First-principles data

TiAl in P4/mmm, L10 structure, in shear on (110) along [1-10], other stresses relaxed
functional: r2SCAN meta-GGA
remark: run without spin, though a magnetic state lies lower at the highest stress
distance between the Ti-Al neighbours that the load stretches most (at 17.5% shear strain): 2.999 Å
distance between the Ti-Al neighbours that the load stretches most (at 21% shear strain): 3.037 Å
distance between the Ti-Al neighbours that the load stretches most (at 22.5% shear strain): 3.054 Å
distance between the Ti-Al neighbours that the load stretches most (at 24.5% shear strain): 3.078 Å
distance between the Ti-Al neighbours that the load stretches most (at 28% shear strain): 3.128 Å